First-principles data

HSE06 hybrid DFT gives Ga on Al's site next to Hf on Al's site in theta-Al2O3 (C2/m) (charge 0, spin 1/2, on the Al site with 4 O at a mean 1.77 Å and the Al site with 6 O at a mean 1.93 Å, about C1 symmetry, nucleus: Al with 6 O at 1.79 to 2.01 Å, 3.06 Å from the atom with the most spin) (remark: this charge is never the stable one; the isotropic part lacks core polarization) a ²⁷Al principal hyperfine constant Aii (smallest in magnitude) of 61.3 MHz, an intermediate-magnitude principal component of A(²⁷Al) of 61.5 MHz and a largest-magnitude principal value of the ²⁷Al hyperfine tensor of 68.4 MHz.
HSE06 hybrid DFT gives a Li-on-Al substitution next to a C-on-N substitution in wurtzite AlN (P63mc, No. 186) (charge 0, spin 1/2, about Cs symmetry, nucleus: Al with 3 N at 1.87 to 1.89 Å and 1 C at 2.21 Å, 2.21 Å from the atom with the most spin, mean of 2 alike) (remark: this charge is never the stable one; the isotropic part lacks core polarization) a ²⁷Al principal hyperfine constant Aii (smallest in magnitude) of 13.6 MHz, an intermediate-magnitude principal component of A(²⁷Al) of 14.5 MHz and a largest-magnitude principal value of the ²⁷Al hyperfine tensor of 42.2 MHz.